crystal & space group & case & functional & remark & result \\
\hline
clean Ru(0001) & - & benzenethiol adsorbed, 1.01 nm² cell, gas at 10 Pa & transition-state theory on optB88-vdW//r²SCAN+rVV10 & not checked against measurements & log10 of the equilibrium fractional coverage by the intact molecule, ignoring reactions (250 °C) 0.0 \\
P + Ba system (two neutral atoms in free space) & - & lowest electronic state found, positive if the Ba end is positive & scalar-relativistic r²SCAN & - & dipole moment (0.25 Å apart) 0.41 D; dipole moment (0.3 Å apart) 0.62 D; dipole moment (0.35 Å apart) -4.65 D; dipole moment (0.4 Å apart) -4.43 D; dipole moment (0.45 Å apart) -2.44 D; dipole moment (0.5 Å apart) -2.37 D \\
CaPd$_{2}$As$_{2}$ & I4/mmm & r2SCAN structure & r²SCAN+SOC & - & product ρλ of resistivity and mean free path (constant mean free path, along a) 17.6 ×10⁻¹⁶ Ω m²; product ρλ of resistivity and mean free path (constant mean free path, along c) 10.5 ×10⁻¹⁶ Ω m²; product ρλ of resistivity and mean free path (constant mean free path, from the conductivity's mean over directions) 14.4 ×10⁻¹⁶ Ω m² \\
Ga + Ir system (two neutral atoms in free space) & - & lowest electronic state found & scalar-relativistic r²SCAN & - & energy of the next electron configuration found above the lowest (1.5 Å apart) 0.30 eV; energy of the next electron configuration found above the lowest (1.6 Å apart) 0.16 eV; energy of the next electron configuration found above the lowest (1.8 Å apart) 0.80 eV; energy of the next electron configuration found above the lowest (2.2 Å apart) 0.63 eV \\
clean Ir(111) & - & O atom (in C4MoO4; bonded to C; O-C 1.17 Å; one of 2 alike) of reacted Mo(CO)6 (split into C4MoO4 (on Ir) and 2 × CO (on Ir)), coverage 0.98 per nm² & PBEsol ΔSCF on r²SCAN+rVV10 geometries & not checked against measurements; other products may be lower & core-level O 1s binding-energy shift (relative to O bonded to C in gaseous hexacarbonylmolybdenum, after adding the adsorbate-free surface's work function) -3.21 eV \\
elementary step cyclo[CCCHCHCH]_ads → CHCHCHCC_ads at the Ni/Si-terminated NiSi(111) surface & - & - & r²SCAN+rVV10//rev-vdW-DF2 & the same calculation in rev-vdW-DF2 missed its lab check; the surface itself rearranges & activation barrier from the adsorbed reactant 2.22 eV \\
SiH3(NMe2) adsorbed on fluorinated anatase TiO2(101), with 5.2 terminal F and 5.2 bridging F per nm² & - & coverage 0.86 per nm², intact & r²SCAN+rVV10 & the gap nearly closes, so it's sensitive to the cell and method & shortest nonbonded distance from adsorbate H to surface F 2.31 Å; largest change in Si-N bond length on adsorption 0.031 Å; largest change in Si-H bond length on adsorption -0.017 Å \\
clean Pd(111) & - & C atom (in C3H9Si; bonded to 3 H and Si; one of 3 alike) of the adsorbed product of the step SiMe3(NMe2) → SiMe3* + NMe2*, coverage 0.95 per nm² & r²SCAN on r²SCAN+rVV10 geometries & the product may have lower forms & Bader charge of C (ground state) -0.74 e; Bader charge of C (with the core hole, counting its charge) -1.40 e; adsorbate's gain of Bader electrons with the core hole (which overstates the charge transfer) 0.56 \\
thermal ALD of Mo on Mo(110) from Mo(CH2CHCHCH2)3, then O2, then H2 & - & doses: 10 Pa for 2 s then 100 Pa for 10 s then 100 Pa for 10 s, with 5 s purges & a mean-field microkinetic model on RPBE//rev-vdW-DF2 (worse than guessing on published processes) & this model missed its lab check; depends on steps whose barriers are unknown; the precursor already loosens a ligand as it lands; the model has no sink for the precursor's carbon, so any that stays limits growth; no sign that the precursor is stable; saturation is unsure, as dense layers rebuild the surface; the window has gaps & highest temperature of the ALD window (scanned from 50 to 400 °C) 400 °C \\
Br-adsorbed Si(100) (θ = 10.2 Br/nm², clean starting surface: p(2×2), buckled dimers) & - & removal of one surface atom as SiBr2(g), 1.18 nm² cell & r²SCAN+rVV10 & not checked against measurements; a rebuilt layer, which a real surface needn't reach; an upper bound & removal energy (at the easiest site found, with any ligands taken from the surface) 1.62 eV \\
silanol-terminated alpha-cristobalite SiO$_{2}$ (101) surface, 4.9 OH nm⁻², all single silanols & - & etch step (*O)2SiF2 + HCl(g) → (*O)SiClF2 + *OH (HCl breaking the Si-O back bond; once the site has reacted with 1 HF), 1.63 nm² cell & r²SCAN+rVV10 & - & Bader charge of the reacting Si atom at the transition state 3.33 e; Bader charge of the reacting O atom at the transition state -1.57 e; Bader charge of the reacting Cl atom at the transition state -0.64 e; Bader charge of the reacting H atom at the transition state 0.58 e \\
SrSnP & P4/nmm & r2SCAN structure & PBEsol + Boltzmann transport with a constant mean free path & the same calculation in r2SCAN missed its lab check; without dispersion, so weakly bound layers or chains may lie too far apart; so anisotropic that a polycrystal's value can lie far from the mean & ordinary weak-field Hall coefficient at 295 K (negative if electron-like) (field along a) -2.34 ×10⁻¹⁰ m³/C; ordinary weak-field Hall coefficient at 295 K (negative if electron-like) (field along c) -3.35 ×10⁻¹⁰ m³/C; ordinary weak-field Hall coefficient at 295 K (negative if electron-like) (averaged over directions) -2.68 ×10⁻¹⁰ m³/C \\
hafnium monosilicide (HfSi) & Pnma & Hf vacancy (V$_{\mathrm{Hf}}$) & r²SCAN + defect scattering theory & not checked against measurements; only the initial slope, as a whole at.% may add far less; spin-orbit coupling would change it & residual resistivity in the dilute limit (averaged over directions) 92.3 μΩ cm per at.%; residual resistivity in the dilute limit (along a) 98.6 μΩ cm per at.%; residual resistivity in the dilute limit (along b) 82.7 μΩ cm per at.%; residual resistivity in the dilute limit (along c) 95.6 μΩ cm per at.% \\
low-density amorphous structure of InGaZnO$_{4}$ at 5.24 grams per cubic centimetre & - & In atom (neighbours O at 2.02, 2.06, 2.06 and 2.09 Å; nearest metal Ga at 3.29 Å; 2.39 Å from the defect) at an O vacancy (charge +2; the missing O was bonded to 1 In, 1 Ga and 1 Zn; nearest metals Ga at 2.1 Å, In at 2.4 Å, Zn at 2.4 Å, Zn at 2.8 Å and In at 3.2 Å) & r²SCAN ΔSCF & not checked against measurements; a learned potential made the glass; without the cell's charged background, about 0.2 eV higher per unit of positive charge & core-level In 3d binding-energy shift (relative to its element's mean in the defect-free film) 0.34 eV \\
amorphous indium-zinc oxide (1:2 In:Zn) & - & In atom (neighbours O at 2.13, 2.13, 2.14, 2.23, 2.24 and 2.35 Å; nearest metal Zn at 2.98 Å; 3.66 Å from the defect) at interstitial H (charge 0; as H on metal; nearest metals Zn at 1.7 Å, Zn at 1.8 Å, In at 2.8 Å, Zn at 2.9 Å and Zn at 3.3 Å) & LAK on r²SCAN geometries & a learned potential made the glass; the structure isn't a minimum in HSE06; the isotropic part lacks core polarization; this form is never the stable one in HSE06 & isotropic ¹¹⁵In hyperfine coupling -66.1 MHz; principal ¹¹⁵In hyperfine value (smallest in size) -65.5 MHz; principal ¹¹⁵In hyperfine value (middle in size) -66.0 MHz; principal ¹¹⁵In hyperfine value (largest in size) -66.8 MHz \\
h-BN & P63/mmc & vacancy of N next to interstitial H, at the measured lattice, charge -1, C1 but nearly Cs symmetry, local vibrational mode: the only one, mainly a stretch of B-H & DFT-r2SCAN & - & share of the mode's kinetic energy (on the defect's H) 0.92; share of the mode's kinetic energy (on a B 1.17 Å from the defect's H) 0.08; angle of the motion from the c axis (for the defect's H) 41 degrees \\
bare amorphous HfO2 & - & reaction Hf(CF3COO)2* + CF3COOH(g) → Hf(CF3COO)3* + H* (on O) at a top Hf atom (originally bonded to 5 O), 1.19 nm² cell & RPBE//r²SCAN+rVV10 & not checked against measurements; a state may be metastable; one patch of a glass that a learned potential made & reaction energy of the ligand's uptake 0.20 eV \\
Zr & P63/mmc & Al on Zr's site at the I2 stacking fault on (0001) & DFT-r2SCAN & - & distance from Al to its nearest atom (on the site nearest the fault plane) 3.115 Å; distance from Al to its nearest atom (far from the fault) 3.103 Å; relaxation volume (far from the fault) -9.1 Å³ \\
gas-phase ion-pair formation e⁻ + MoCl(PMe3)2 → Mo(PMe3)2⁺ + Cl⁻ + e⁻ & - & - & B2GP-PLYP-D3(BJ)//ωB97X-D3(BJ) & not checked against measurements & thermochemical threshold energy at 0 K 5.48 eV \\
wurtzite Al$_{0.75}$Sc$_{0.25}$N doped with 4.17% Gd on the cation sites & - & stress-free, one quasi-random Al34Sc12Gd2N48 cell, single domain & r²SCAN+rVV10 & not checked against measurements & piezoelectric constant e33 2.19 C/m²; piezoelectric constant e31 -0.71 C/m²; piezoelectric constant e15 -0.31 C/m²; piezoelectric constant e31,f of a clamped film -1.85 C/m² \\
adsorbed Pt cluster of size n = 4 on Al(111) & - & - & r²SCAN+rVV10 & this method missed its lab check; reactions weren't searched for, so a lower one may exist & energy of a form that breaks surface bonds, relative to the lowest intact form -1.97 eV \\
dissociative electron attachment to gas-phase GaH$_{3}$(PH$_{3}$) producing GaH$_{3}$⁻ and PH$_{3}$ & - & - & PBE0-D3(BJ)//ωB97X-D3(BJ) & not checked against measurements & thermochemical threshold energy at 0 K 0.19 eV \\
Al/Ir-terminated IrAl(110) with one outermost Al atom replaced by Cl & - & Cl does not stay on-site when relaxed & rev-vdW-DF2 & - & height of Cl above the clean surface's top atoms 1.26 Å; displacement of Cl from the lattice site 1.74 Å; distance from Cl to the nearest Al 2.35 Å; distance from Cl to the nearest Ir 2.65 Å; Bader charge of Cl -0.58 e; largest displacement of a host atom 0.16 Å \\
cubic indium sesquioxide & - & O vacancy (V$_{\mathrm{O}}$), charge +1, spin 1/2, about C1 symmetry, nucleus: In with 6 O at 2.12 to 2.23 Å, 6.75 Å from the atom with the most spin & DFT-HSE06 & probably depends on the cell's size; the isotropic part lacks core polarization & isotropic ¹¹⁵In hyperfine coupling a 155 MHz; axial ¹¹⁵In hyperfine coupling b (A∥ = a + 2b) 1.26 MHz \\
bare Ge(001)-2×1 surface & - & reaction C2H2(g) → C2H2* (addition to dangling bonds; one C atom bonds to each site) at neighbouring atoms of two dimers in one row (bare Ge and bare Ge), 2.56 nm² cell & transition-state theory on r²SCAN+rVV10 & this method missed its lab check on barriers & log10 of the rate of crossing the barrier in s⁻¹ (from the gas at 1 Torr, per free site, 300 °C) -0.4; log10 of the rate of crossing the barrier in s⁻¹ (from the gas at 1 Torr, per free site, 400 °C) 0.0; log10 of the rate of crossing the barrier in s⁻¹ (from the gas at 1 Torr, per free site, 500 °C) 0.3; log10 of the rate constant of crossing the barrier in s⁻¹ (from the adsorbed state, 300 °C) 4.6; log10 of the rate constant of crossing the barrier in s⁻¹ (from the adsorbed state, 400 °C) 5.5; log10 of the rate constant of crossing the barrier in s⁻¹ (from the adsorbed state, 500 °C) 6.3 \\
polar orthorhombic (Pca21) Hf0.5Zr0.5O2 with Y on 6.25% of the cation sites and compensating vacancies on 1.56% of the O sites & - & (111) film at -1% biaxial strain, one quasi-random Hf15Zr15Y2O63 cell, single domain, axis 1 the long one and 3 along the polarization as counted from fluorite & r²SCAN+rVV10 & not checked against measurements & elastic constant C44 88 GPa; elastic constant C55 87 GPa; elastic constant C66 123 GPa \\
proton dissociation step [Ru(NH$_{3}$)$_{5}$(H$_{2}$O)]^2+ <=> [Ru(NH$_{3}$)$_{5}$(OH)]^+ + H^+ in water & - & - & r²SCAN-D4/SMD//B3LYP-D4 with no outer waters and a literature proton hydration energy & the same calculation in ωB97M-V/SMD missed its lab check; the method's mean absolute error on like measurements is 4.0 log units & pKa at 25 °C 15.0 \\
surface reaction HCO(a) → CO(a) + H(a) on the Si termination of hexagonal MoSi$_{2}$(10-11) & - & - & harmonic transition-state theory on r²SCAN+rVV10//rev-vdW-DF2 & the same calculation in rev-vdW-DF2 missed its lab check on barriers; the saddle has no imaginary mode on a rigid slab; a much lower path may exist; the saddle is mainly another motion than the bond's breaking & log10 of the forward rate constant in s⁻¹ (200 °C) 0.2; log10 of the forward rate constant in s⁻¹ (300 °C) 2.6; log10 of the forward rate constant in s⁻¹ (400 °C) 4.3; log10 of the backward rate constant in s⁻¹ (300 °C, per site at unit coverages) 0.0 \\
polar orthorhombic (Pca21) ZrO2 with Ge on 6.25% of the cation sites & - & (001) film at +1% biaxial strain, one quasi-random Zr30Ge2O64 cell, lowest unconstrained path found for polarization reversal in 32 formula units & DFT (LDA) & not checked against measurements & switching barrier 8.2 meV per formula unit \\
complex of one oxygen vacancy and one added hydrogen atom near the boundary between an amorphous Al$_{2}$O$_{3}$ film and bixbyite-phase In$_{2}$O$_{3}$(001) & - & 2.4 Å into the bixbyite In2O3 from interface 1 & HISS & one site in one model; the passivant doesn't stay bonded at the defect; its depth differs with its charge; the same calculation in HSE06 missed its lab check & transition level above valence band of bixbyite In2O3 (+3/+1) 3.02 eV \\
the gas-phase dissociation SnF4(AsH3) → SnF3(AsH3) + F & - & - & B2GP-PLYP-D3(BJ)//ωB97X-D3(BJ) & not checked against measurements & bond dissociation energy at 0 K 4.62 eV \\
substrate-free 1L 2H-MoTe$_{2}$ with one Cu adatom & - & - & DFT-HSE06 & the same atoms are lower as another defect; the spin is unsure; may be a broken-symmetry spin state; such sites, shapes and spins missed their lab check & net spin moment (charge -1) 0.0 μB \\